First-principles data

Q: What does HSE06 hybrid DFT give for YNi3Al2 (space group Cmmm) (on the lattice of YNi3Ga2)?
A: The calculated E_gap is 0.00 eV.

Task: estimate the HSE06 hybrid DFT result for Zn₂SiO₄ phase II (remark: doubtful: it includes the strain energy of another functional's geometry).
Answer: ΔEf -2.18 eV per atom
When Zn2SiO4 (R-3) is measured, the formation enthalpy is -1636.7 kJ/mol (298 K).

Task: estimate the AM05 result for intermetallic TiNbCu₂ (space group #123) (cell parameters taken from TiNbZn₂).
Answer: density of states within about 0.2 eV of the Fermi energy 1.107 states/eV per atom and average vF 3.676 10⁵ m/s

Task: estimate the MGGAC result for ordered Cs₀.₅Rb₀.₅In₀.₅Ga₀.₅O₂ (space group #82).
Answer: hole effective mass mh* harmonically averaged over directions 2.399 mₑ

Task: estimate the r2SCAN meta-GGA result for ordered In₀.₇₅Al₀.₂₅Sb₀.₇₅As₀.₂₅ (space group #8) (uniaxial strain ε = -1.5% along [100]).
Answer: lowest optical phonon frequency at Γ (imaginary shown as negative) 47.86 cm^-1

Task: estimate the PET-MAD-S 1.6 (machine-learned potential) result for LiBrF2 (space group P63/mmc).
Answer: lowest optical phonon frequency at Γ (imaginary shown as negative) -53.42 cm^-1

Task: estimate the r²SCAN+rVV10 result for ScRuGe (scandium ruthenium germanide) (space group #189).
Answer: volume per atom 16.1 Å3/atom

Task: estimate the r2SCAN meta-GGA result for CdSc₂SeTe₃ (space group #1).
Answer: hole effective mass mh* harmonically averaged over directions 1.745 mₑ

Task: estimate the DFT (PBEsol) result for Hg5S4Se (space group I4/mmm) (remark: without LO-TO splitting).
Answer: top zone-centre optical mode 241 cm^-1

Task: estimate the DFT (PBEsol) result for Mg3RhAg2 (space group P4/mmm).
Answer: bulk modulus K 85 GPa

Q: What does HSE06+D3(BJ) give for Bi2P2Te4I3Br (space group Cm)?
A: The hole effective mass mh* harmonically averaged over directions is 0.574 mₑ, the G_VRH is 12.89 GPa, the Hill-averaged Young's modulus is 33.01 GPa, the maximum phonon frequency at Γ (simulation cell) is 310.8 cm^-1, the energy of mixing ΔE_mix (reference states: BiPTe₂I₂ and BiPTe₂Br₂, both in space group Pm) is 2.718 meV/atom and the Poisson's ratio (Hill) is 0.280.

Q: What does HSE06 hybrid DFT give for ordered Sr₀.₅Ba₀.₅CuAs (space group #164) (remark: without LO-TO splitting)?
A: The top zone-centre optical mode is 183 cm^-1.

Q: What does DFT (PBEsol) give for B₂NP (space group #115) (P = 2 GPa)?
A: The volume per atom is 8.5 Å3/atom.

Q: What does LAK give for ordered AlAs₀.₂₅Sb₀.₇₅ (space group #38) (remark: doubtful: it includes the strain energy of another functional's geometry)?
A: The ΔEf is -0.29 eV per atom.

Task: estimate the DFT (PBEsol) result for CaSnS₃ (calcium tin sulfide) (space group #167).
Answer: lowest optical phonon frequency at Γ (imaginary shown as negative) -133.0 cm^-1

Q: What does EV93 give for bct Si (space group I4/mmm) (-0.75% uniaxial strain along [001])?
A: The calculated Eg^dir is 0.843 eV.
Measurements on unstrained Si (Fd-3m) find a smallest direct gap of 3.4 eV (298 K, at Γ).